We ran HSE06 on r2SCAN geometries on a Ga atom (bonded to 5 O; 3.90 Å from the defect) at an O vacancy (charge 0; the missing O was bonded to 3 Ga; nearest metals Ga at 1.1 Å, Ga at 1.7 Å, Ga at 2.6 Å, Ga at 3.1 Å and Ga at 3.5 Å) in amorphous Ga2O3 (remark: such values missed their lab check; a learned potential made the glass) and found that its quadrupole coupling C_Q of ⁷¹Ga is 11.3 MHz.
When a Ga atom (bonded to 4 O; 3.25 Å from the defect) at an O vacancy holding one H (charge +1; as H on metal; the missing O was bonded to 3 In; nearest metals In at 2.0 Å, In at 2.2 Å, In at 2.3 Å, Ga at 3.2 Å and Zn at 3.6 Å) in amorphous InGaZnO4 of low density (4.75 g/cm³) is calculated with HSE06 on r2SCAN geometries (remark: such values missed their lab check; a learned potential made the glass), the quadrupole coupling C_Q of ⁷¹Ga is 18.6 MHz.
When a Ga atom (bonded to 4 O; 3.27 Å from the defect) at an O vacancy (charge +2; the missing O was bonded to 1 In, 1 Ga and 1 Zn; nearest metals Zn at 2.4 Å, In at 2.9 Å, Ga at 3.2 Å, Ga at 3.3 Å and Ga at 3.4 Å) in amorphous mixed oxide of indium, gallium and zinc in the atomic proportions 1:3:2 is calculated with r²SCAN (remark: such values missed their lab check; a learned potential made the glass), the quadrupole coupling C_Q of ⁷¹Ga is 23.3 MHz and the field-gradient asymmetry η is 0.36.
We ran r2SCAN with semicore states on a Ga atom (bonded to 4 O at 1.84 to 1.92 Å) in amorphous In-Ga oxide (In:Ga = 2:1) (defect-free, quenched sample 2) (remark: such values missed their lab check; a learned potential made the glass) and found that its quadrupole coupling C_Q of ⁷¹Ga is 15.0 MHz.
When a Ga atom (bonded to 4 O; 3.95 Å from the defect) at an O vacancy holding two H (charge +2; as one H on metal and a hydroxyl; the missing O was bonded to 1 In, 1 Ga and 1 Zn; nearest metals Ga at 2.1 Å, Zn at 2.5 Å, In at 2.7 Å, Zn at 3.3 Å and Ga at 3.5 Å) in amorphous mixed oxide of indium, gallium and zinc in the atomic proportions 1:3:6 is calculated with HSE06 on r2SCAN geometries (remark: such values missed their lab check; a learned potential made the glass), the quadrupole coupling C_Q of ⁷¹Ga is 23.1 MHz.
We ran r²SCAN on a Ga atom (bonded to 4 O; 3.56 Å from the defect) at interstitial H (charge -1; as a hydroxyl; nearest metals Ga at 2.5 Å, In at 2.7 Å, Ga at 2.8 Å, In at 3.1 Å and Ga at 3.3 Å) in In-Ga-O in the amorphous phase (In:Ga at. ratio 1:1) (remark: such values missed their lab check; a learned potential made the glass; it may ionize in a larger cell; metals trap two of the electrons, and in HSE06 such forms are almost never as stable as charge +1; includes a lasting rearrangement of the glass; the sign means little, as η is near 1) and found that its quadrupole coupling C_Q of ⁷¹Ga is 6.8 MHz and its field-gradient asymmetry η is 0.94.
When a Ga atom (bonded to 4 O; to 5 O without the defect; 3.39 Å from the defect) at an O vacancy (charge +2; the missing O was bonded to 2 In and 2 Ga; nearest metals Ga at 2.0 Å, In at 2.4 Å, In at 3.0 Å, Ga at 3.1 Å and In at 3.3 Å) in In-Ga-O in the amorphous phase (In:Ga at. ratio 1:5) is calculated with LAK on r2SCAN geometries (remark: such values missed their lab check; a learned potential made the glass; includes a lasting rearrangement of the glass), the quadrupole coupling C_Q of ⁷¹Ga is 22.6 MHz.
When a Ga atom (bonded to 4 O at 1.81 to 1.88 Å) in amorphous mixed oxide of indium, gallium and zinc in the atomic proportions 1:2:1 (quenched sample no. 4, free of defects) is calculated with HSE06 on r2SCAN geometries (remark: such values missed their lab check; a learned potential made the glass), the quadrupole coupling C_Q of ⁷¹Ga is 12.8 MHz.
We ran LAK on r2SCAN geometries on a Ga atom (bonded to 4 O; 2.68 Å from the defect) at interstitial H (charge -1; as a hydroxyl; nearest metals Zn at 2.4 Å, Zn at 2.5 Å, Zn at 2.5 Å, Ga at 2.7 Å and In at 2.8 Å) in amorphous In-Ga-Zn oxide (In:Ga:Zn = 5:1:6) (remark: such values missed their lab check; a learned potential made the glass; it may ionize in a larger cell; metals trap two of the electrons, and in HSE06 such forms are almost never as stable as charge +1; includes a lasting rearrangement of the glass) and found that its quadrupole coupling C_Q of ⁷¹Ga is 18.7 MHz.
When a Ga atom (bonded to 4 O at 1.80 to 1.90 Å) in amorphous mixed oxide of indium, gallium and zinc in the atomic proportions 2:2:1 (quenched sample no. 3, free of defects) is calculated with r2SCAN with semicore states (remark: such values missed their lab check; a learned potential made the glass), the quadrupole coupling C_Q of ⁷¹Ga is -23.0 MHz.
When a Ga atom (bonded to 4 O; 2.48 Å from the defect) at an O vacancy holding one H (charge +1; as H on metal; the missing O was bonded to 3 Ga; nearest metals Ga at 2.0 Å, Ga at 2.4 Å, Ga at 2.5 Å, Ga at 3.1 Å and Zn at 3.5 Å) in Ga-Zn-O in the amorphous phase (Ga:Zn at. ratio 5:1) is calculated with LAK on r2SCAN geometries (remark: such values missed their lab check; a learned potential made the glass), the quadrupole coupling C_Q of ⁷¹Ga is -26.9 MHz.
When a Ga atom (bonded to 4 O; 3.72 Å from the defect) at an O vacancy holding one H (charge +1; as H on metal; the missing O was bonded to 2 Ga and 1 Zn; nearest metals Zn at 1.9 Å, Ga at 2.1 Å, Ga at 2.2 Å, Ga at 3.2 Å and Zn at 3.2 Å) in Ga-Zn-O in the amorphous phase (Ga:Zn at. ratio 1:1) is calculated with LAK on r2SCAN geometries (remark: such values missed their lab check; a learned potential made the glass), the quadrupole coupling C_Q of ⁷¹Ga is 14.8 MHz.
When a Ga atom (bonded to 4 O; 1.74 Å from the defect) at an O vacancy (charge +2; the missing O was bonded to 1 In and 2 Ga; nearest metals Ga at 1.7 Å, Ga at 1.9 Å, In at 2.2 Å, In at 3.2 Å and Ga at 3.5 Å) in amorphous In-Ga oxide (In:Ga = 1:2) is calculated with HSE06 on r2SCAN geometries (remark: such values missed their lab check; a learned potential made the glass), the quadrupole coupling C_Q of ⁷¹Ga is -21.4 MHz.
When a Ga atom (neighbours O at 1.89, 1.94, 1.94, 1.95 and 2.13 Å; nearest metal Zn at 2.80 Å; 1.7 Å from the defect) at an O vacancy (charge +2; the missing O was bonded to 2 Ga and 1 Zn; nearest metals Ga at 1.7 Å, Zn at 1.9 Å, Ga at 1.9 Å, Zn at 3.3 Å and In at 3.3 Å) in amorphous mixed oxide of indium, gallium and zinc in the atomic proportions 1:1:2 is calculated with HSE06 on r2SCAN geometries (remark: such values missed their lab check; a learned potential made the glass; the structure isn't a minimum in HSE06; includes a lasting rearrangement of the glass), the quadrupole coupling C_Q of ⁷¹Ga is 25.5 MHz and the field-gradient asymmetry η is 0.38.
When a Ga atom (bonded to 4 O; 3.80 Å from the defect) at an O vacancy (charge 0; the missing O was bonded to 3 In and 1 Zn; nearest metals In at 1.7 Å, In at 2.1 Å, Zn at 2.3 Å, In at 2.4 Å and Zn at 3.3 Å) in amorphous mixed oxide of indium, gallium and zinc in the atomic proportions 4:1:1 is calculated with LAK on r2SCAN geometries (remark: such values missed their lab check; a learned potential made the glass; it may ionize in a larger cell), the quadrupole coupling C_Q of ⁷¹Ga is -24.8 MHz.